First-principles data

ZnCd₅S₆ (P31m, trigonal) | PBEsol | calculated band gap: 1.0 eV
HfTi2VO8 (Cmmm), neutral O vacancy (next to 2 Ti and 1 V), 24-atom cell | LDA | mean outward shift of the defect site's first shell of neighbours: 0.348 Å | largest shift of a host atom: 0.399 Å
TaWMoS₆, P_{S} (next to 1 Ta and 2 W) in a sheet, 1 in 30 | PBEsol | work function: 5.8 eV
TaWMoN₃ (P3m1, trigonal), Bi_{Ta}, 1 in 4 | PET-MAD-S 1.6 (machine-learned potential) | substitution energy: 6.2 eV
pyrite-type SiP₂ (Pa3̄, cubic), Vac_{Si}[0], 24-atom cell | PBEsol+D3(BJ) | density of states within about 0.4 eV of the Fermi level: 0.314 states/eV per atom
CdMnSe₂ (Cm, monoclinic), Vac_{Mn}[0], 32-atom cell | PBEsol (remark: doubtful: the moment doesn't fit the electron count, so bands are partly filled on this k-mesh) | net spin moment of the cell: 4.502 μB | largest spin moment on one atom: 3.992 μB
ordered InP₀.₅As₀.₅ (P2₁3, cubic), (001) surface plane, 11.1 Å film | TPSS | electron affinity: 4.3 eV
TiNbCuAl₅ (P4/mmm, tetragonal), Zr_{Nb}, 1 in 4 | r2SCAN | density of states within about 0.4 eV of the Fermi level: 0.636 states/eV per atom
HfPtSi (Pnma, orthorhombic), (001) surface plane, 18.7 Å film | PBEsol | surface energy: 2.6 J/m2
BiSb₃Te₆ (Pm, monoclinic) | PBE+D3(BJ) | lattice constant a: 7.456 Å | lattice constant b: 4.299 Å | lattice constant c: 10.31 Å | density: 6.932 g/cm³ | mean distance to the nearest neighbour: 3.030 Å | β of the conventional cell: 103.9 °
β-GaS (P6₃/mmc, hexagonal), ultrathin sheet, 1 layer | rev-vdW-DF2 | electron affinity: 4.0 eV
Pd₃Pt₅ (I4/mmm, tetragonal) | EAM (force field) | shear modulus (Hill average): 64.77 GPa | Young's modulus (Hill average): 180.3 GPa | highest zone-centre vibration of the computed cell: 209.7 cm⁻¹ | energy of mixing from Pt and Pd in the Fm-3m structure: 3.457 meV/atom | Poisson's ratio (Hill average): 0.392 | longitudinal speed of sound in a polycrystal: 4.485 km/s